Simulation summary

Task: estimate the PET-MAD-S 1.6 (machine-learned potential) result for Ti₂Sc₂Ge₂N [I4/mmm, No. 139].
Answer: bulk elastic modulus 112 GPa